Calculated properties

At the r²SCAN with spin–orbit coupling level, Cs3MnO3 (P-1) shows a manganese orbital moment m_orb for the [1 0.19 −0.23] spin direction of -0.002 μB.
According to r²SCAN with spin–orbit coupling, MnCr2S4 (C2/m) has a Mn orbital magnetic moment (spin quantization axis along b) of 0.006 μB, a Cr orbital magnetic moment (spin quantization axis along b) of -0.016 μB, a manganese orbital moment m_orb for the [−0.15 0 1] spin direction of 0.007 μB and a chromium orbital moment m_orb for the [−0.15 0 1] spin direction of -0.015 μB.